| formula | system | theory | remark | result |
|---|---|---|---|---|
| bare β-Si3N4 (0001) surface | F atom (bonded to C; one of 3 alike) of intact adsorbed CF4, surface coverage 0.67 nm⁻² | PBEsol ΔSCF on r2SCAN+rVV10 geometries | not checked against measurements; the surface is metastable, as it has a lower form; at best metastable, as a reacted form is lower; less sure, as electrons probably drifted into a level that the hole pulls down | F 1s BE shift (reference: F attached to C in CF4 vapor) 0.35 eV |
| bare Rh(111) | F atom (bonded to 2 Rh of the surface) of reacted ClF3 (split into Cl (on Rh) and 3 × F (on Rh)), coverage 1.01 per nm² | RPBE ΔSCF on r2SCAN+rVV10 geometries | not checked against measurements; other products may be lower | ΔEB(F 1s) + Φ(adsorbate-free surface), relative to the average over 3 F bonded to Cl in gaseous ClF3 -5.52 eV |
| Si0.5Ge0.5(100)-(2×1) with the dangling bond of every dimer atom saturated by one Cl | F atom (bonded to Si of the surface; F-surface Si 1.63 Å) of reacted F2 (split into 2 × F (on Si)), surface coverage 0.82 nm⁻² | HSE06 ΔSCF on r2SCAN+rVV10 geometries | not checked against measurements; one random arrangement of the alloy; other products may be lower | BE(F 1s) − BE(F 1s, F bonded to F in F2 gas) -5.27 eV |
| hydroxylated monoclinic ZrO2(-111), with 4.5 bridging OH per nm² | F atom (bonded to Si, and to Zr of the surface; one of 2 alike) of intact adsorbed SiF4, coverage 0.75 per nm² | PBEsol ΔSCF on r2SCAN+rVV10 geometries | not checked against measurements; a bond of the surface opens | F 1s BE shift (reference: F attached to Si in SiF4 vapor) -4.40 eV |
| uncovered (111) face of CoSi2 with a terminal silicon–cobalt–silicon trilayer | F atom (in FS; bonded to S) of reacted SF4 (split into FS (on Co and Si) and 3 × F (on Si)), surface coverage 0.91 nm⁻² | r2SCAN ΔSCF on r2SCAN+rVV10 geometries | not checked against measurements; other products may be lower | ΔEB(F 1s) + Φ(adsorbate-free surface), relative to the average over 4 F bonded to S in gaseous SF4 -4.31 eV; initial-state part of the F 1s shift (relative to F bonded to S in gaseous SF4, a mean over 4 such atoms, after adding the adsorbate-free surface's work function) -0.49 eV; final-state (screening) part of the F 1s shift (relative to F bonded to S in gaseous SF4, a mean over 4 such atoms, after adding the adsorbate-free surface's work function) -3.82 eV |
| C-type scandium sesquioxide | pair made of a vacancy on the oxygen sublattice and a fluorine dopant on an oxygen site, charge +1, atom: F with 4 Sc at 2.18 to 2.30 Å and 5 O at 2.69 to 2.75 Å, part of the defect | PBEsol ΔSCF on r2SCAN geometries | such values missed their lab check, which had only other elements | F 1s core-level shift with respect to F_O in the +1 charge state -0.10 eV |
| periclase (magnesium monoxide) | pair made of a gallium dopant on a magnesium site and a fluorine dopant on an oxygen site, charge 0, atom: F with 5 Mg at 1.86 to 2.22 Å, part of the defect | HSE06 ΔSCF on r2SCAN geometries | such values missed their lab check, which had only other elements | F 1s core-level shift with respect to F_O in the +1 charge state -1.80 eV |
| (0001) face of wurtzite-structure ZnO after hydroxylation, carrying 5.6 OH bridges per nm² | F atom (bonded to Zn of the surface; accepting 2 H bonds from O) of reacted NF3 (split into NO (with O from the slab, on O) and 3 × F (on Zn)), surface coverage 0.92 nm⁻² | PBEsol ΔSCF on r2SCAN+rVV10 geometries | not checked against measurements; the slab has an unscreened polarization field; other products may be lower | F 1s BE shift (reference: F attached to N in NF3 vapor) -7.07 eV |
| adsorbate-free Al(111) | F atom (bonded to Al of the surface; one of 2 alike) of reacted F2 (split into 2 × F (on Al)), surface coverage 0.91 nm⁻² | RPBE ΔSCF on r2SCAN+rVV10 geometries | not checked against measurements; other products may be lower | F 1s XPS BE shift (ref. F bonded to F in F2 gas, adsorbate-free surface WF added) -8.93 eV |
| am-Al2O3 with a surface F concentration of 7.2 at./nm² | F atom (bonded to C; one of 6 alike) of intact adsorbed hexafluoroacetylacetone (enol), surface coverage 0.90 nm⁻² | PBEsol ΔSCF on r2SCAN+rVV10 geometries | not checked against measurements; one small patch, and a learned potential made the glass; the surface is metastable, as it has a lower form | ΔEB(F 1s) vs. F bonded to C in gas-phase Hhfac, mean of 6 alike atoms 0.14 eV |
| am-HfO2 with a surface F concentration of 6.7 at./nm² | F atom (bonded to H, and to Hf of the surface; donating an H bond to F) of intact adsorbed HF, surface coverage 0.84 nm⁻² | HSE06 ΔSCF on r2SCAN+rVV10 geometries | not checked against measurements; one small patch, and a learned potential made the glass; the surface is metastable, as it has a lower form; at best metastable, as a reacted form is lower; a bond of the surface opens | F 1s BE shift (reference: F attached to H in HF vapor) -1.42 eV |
| adsorbate-free Ir(111) | F atom (bonded to Ta; 4.4 Å above the adsorbate-free surface's top heavy atom) of intact adsorbed TaF5, surface coverage 0.98 nm⁻² | PBEsol ΔSCF on r2SCAN+rVV10 geometries | not checked against measurements; a charge-transfer final state, so the main line may lie higher | ΔEB(F 1s) + Φ(adsorbate-free surface), relative to the average over 5 F bonded to Ta in gaseous TaF5 -3.26 eV |
| uncovered, distorted (100) face of TaN in its cubic phase | F atom (bonded to C, and to Ta of the surface) of intact adsorbed CHF3, surface coverage 0.65 nm⁻² | PBEsol ΔSCF on r2SCAN+rVV10 geometries | not checked against measurements; the thin slab distorts; the surface is metastable, as it has a lower form; the slab is probably too thin, so it may be 0.4 eV off | F 1s binding energy shift relative to F bonded to C in gas-phase CHF3 (work function of the adsorbate-free surface added) -2.11 eV |